Computed values

* cubic Ba₂CaH₆ in No. 225: r2SCAN net moment 0.00 μB per atom
* orthorhombic Ca₃Pd₁₅Ag₂ in No. 65: r2SCAN net moment 0.00 μB per atom
* tetragonal CaAl₂Se₄ in No. 82: r2SCAN+rVV10 net moment 0.00 μB per atom
* trigonal Nd₁₂Al₃Zr₂N₁₂ in No. 164: r2SCAN (remark: 4f moments left out) net moment 0.00 μB per atom
* orthorhombic Ni₅Be₄Si₂ in No. 71: r2SCAN net moment 0.00 μB per atom
* PbSnTe2 in P4/mmm: r2SCAN+rVV10 net moment 0.00 μB per atom
* trigonal Ti₂Au₃N in No. 164: r2SCAN net moment 0.00 μB per atom
* antiperovskite La₃AlN: r2SCAN net moment 0.00 μB per atom
* KNa4CuP2 in R-3m: r2SCAN net moment 0.00 μB per atom
* cubic PbSn₆GeTe₈ in No. 225: r2SCAN+rVV10 net moment 0.00 μB per atom
* cubic SrHg₂In in No. 225: r2SCAN+rVV10 net moment 0.00 μB per atom
* orthorhombic CsLa₂AgTe₄ in No. 63: r2SCAN+rVV10 net moment 0.00 μB per atom